DFT results

Crystal, Case, Functional, Remark, Hirshfeld magnetic moment of Cd [μ_B], net magnetic moment (spin) [μ_B]
single Cd atom on freestanding pristine monolayer 1T-HfSe2, at the saddle point for penetration through the sheet, r2SCAN+rVV10, the spin state depends on the k-mesh, 0.01, 2